DFT results

| Crystal | Symmetry | Case | Theory | Remark | Result |
|---|---|---|---|---|---|
| CaMg2Al2N4 | Cm | neutral Al vacancy (site 2 of 2), 27-atom cell | DD-RSH-CAM | doubtful | calculated widest gap in the density of states around EF 1.755 eV |
| intermetallic La2Pd6Zn(10-11) surface | P-3m1, #164 | 7.6 Å film | hybrid DFT (HSE06) | - | calculated Eg 0.00 eV |